We ran r²SCAN+rVV10 on potassium thioantimonate (K3SbS4) (I-43m) and found that its density is 2.72 g/cm³, its energy above competing phases is 6 meV/atom and its cohesive energy is 3.31 eV/atom.

We ran PBE on KF2 (P4/mmm) and found that its volume is 19.9 Å³ per atom.

We ran r2SCAN on Er3NiGa3Si2 (P-62m) and found that its formation energy is -0.74 eV per atom.

We ran r2SCAN on zinc chromite (ZnCr2O4) (Fd-3m) and found that its net magnetic moment is 0.00 μB per atom.

When ZrIrZnAl (F-43m) is calculated with r²SCANh, the calculated band gap is 0.50 eV.

We ran HSEsol on Ra2SbI (Fm-3m) and found that its formation energy is -1.42 eV per atom.

When BiTe2Br4 (P-1) is calculated with r²SCAN+D4, the volume is 35.9 Å³ per atom.

We ran r2SCAN on GdCrC2 (P63/mmc) and found that its net magnetic moment is 0.00 μB per atom.

When CsBi2F7 (Fd-3m) (no spin) is calculated with r2SCAN, the formation energy is -2.68 eV per atom.

We ran HSE06 on cobalt(III) sulfide (Co2S3) (R-3c) and found that its calculated least direct gap is 0.93 eV.

When Pb4CuO4Br (C2/m) is calculated with r²SCAN+rVV10, the formation energy is -1.08 eV per atom.

We ran HSE06 on Ra2BiTaO6 (Fm-3m) and found that its volume is 16.2 Å³ per atom.

When CaBe2AsP (P-3m1) is calculated with r2SCAN, the volume is 16.8 Å³ per atom.

We ran a study of an altermagnet's splitting in HSE06 (with r²SCAN's k-mesh correction) on CuFe2Ge2N5 (C2) (remark: from a coarse k-mesh) and found that its mean altermagnetic splitting in HSE06 is 0.047 eV.

We ran r2SCAN on SmAu4Cd3 (Im-3m) (remark: 4f moments left out) and found that its net magnetic moment is 0.00 μB per atom.

We ran r²SCAN+rVV10 on TaNbS4 (P-6m2) and found that its net magnetic moment is 0.14 μB per atom.